First-principles data

Calculations on Zn3MoN4 (Pmc21) with PBEsol yield a computed band gap of 0.47 eV. Calculations on ordered Ge0.25Si0.75O2 (C2/m) with r²SCAN yield an electron effective mass of 0.47 m_e. Calculations on Sr2CaTi3O9 (P4/mmm) (pressurized to 3 GPa) with PBEsol yield a lattice constant a of 3.859 Å, a lattice constant c of 11.57 Å, a density of 4.845 g/cm³, a mean distance to the nearest neighbour of 2.083 Å, a shortest distance from Sr to its first shell of neighbours of 2.729 Å and a longest distance from Sr to its first shell of neighbours of 2.751 Å. With PBEsol, we obtain for Rh2Co3Cu3Al8 (Pmm2) a magnetic moment of 0.04 μB/atom. Calculations on InGe2SbTe5 (P3m1) with rev-vdW-DF2 yield a density of 6.361 g/cm³, a mean distance to the nearest neighbour of 2.969 Å, a lattice constant a of 4.271 Å, a lattice constant c of 16.85 Å and a mean distance from the In site to its 6 nearest neighbours of 3.029 Å. Experimentally, InGe2SbTe5 (trigonal, P-3m1) has a density of 6.4356 g/cm³ (X-ray density from lattice parameters). With r²SCAN+D3(BJ), we obtain for CsCdAs3O6 (R3) an electron effective mass of 0.90 m_e. With r²SCAN, we obtain for V7BiO12 (Cm) a largest spin moment on one atom of 2.080 μB. Calculations on BP (P-6m2) with GFN1-xTB (tight binding) yield a density of states within about 0.2 eV of the Fermi level of 0.417 states/eV per atom, a mean Fermi velocity of 10.28 10⁵ m/s and an energy relative to the zinc blende structure of 1160 meV/atom. With PBE+D3(BJ), we obtain for AlB2N3 (P63/mmc) (pressurized to 3 GPa) a lattice constant a of 2.753 Å, a lattice constant c of 18.87 Å, a density of 2.430 g/cm³, a mean distance to the nearest neighbour of 1.589 Å, a shortest distance from Al to its first shell of neighbours of 1.589 Å and a longest distance from Al to its first shell of neighbours of 1.589 Å. With HSE06, we obtain for ordered Sr0.5Ca0.5SnO3 (Fm-3m) (pressurized to 2.5 GPa) a computed band gap of 3.61 eV. Calculations on BiInGa2O6 (P-3m1) with PBEsol yield a volume of 12.5 Å³/atom. With PBE+D3(BJ), we obtain for HfSSe (P3m1) ((0001) biaxial strain, ε = -0.5%) (remark: without LO-TO splitting) a highest zone-center phonon of 307 cm-1.